Computed values

| crystal | system | theory | remark | log10 of the uptake rate on Cu(111) over that on SiO2 (150 °C) | log10 of the uptake rate on Cu(111) over that on SiO2 (250 °C) | log10 of the uptake rate on Cu(111) over that on SiO2 (350 °C) |
|---|---|---|---|---|---|---|
| bare Cu(111) vs. a-SiO2 (4.1 OH/nm²) | initial uptake of bis(cyclopentadienyl)cobalt after the inhibitor acetylacetone (enol) (100 Pa; a layer with a one-molecule gap in each cell wherever it stays), p_precursor = 10 Pa | transition-state theory on optB88-vdW//r2SCAN+rVV10 (no better than guessing on published processes) | r2SCAN+rVV10 missed its lab check on sticking probabilities; first steps on ideal surfaces, not a film's selectivity; one patch of a glass that a learned potential made; the slab has a lower form; this approach missed its lab check on selectivity; uptake on Cu(111) is rough | 2.2 | 0.6 | -0.5 |